SevenNet-0+D3(BJ) (machine-learned potential) gives Pb2HfTiO6 (P4/mmm) an atomic volume of 13.3 A^3/atom.

TASK gives PuSe2 (P4/nmm) (+1.5% biaxial strain in the (001) plane, other dimensions held) a net spin moment of 1.65 μ_B/atom.

evGW@r2SCAN predicts that Mo2VReTe8 (Imm2) (+1% biaxial strain in the (010) plane) has a calculated band-gap energy of 0.80 eV.

DFT-LDA predicts that La2PbI2 (R-3m) has a strong optical absorption onset E_onset at 10 μm⁻¹ of 0.562 eV, a R(589 nm) of 27.41 %, an index of refraction at 589 nm of 2.384, a k (589 nm) of 1.298, an index of refraction at 193 nm of 1.068 and a k (193 nm) of 1.795.